## Co2SbPO6 (space group Cmcm)
r²SCAN results
remark: not the ground state
computed band gap: 1.54 eV

## Fe2HfO (space group Cmmm), FM configuration
LDA results
computed band gap: 0.00 eV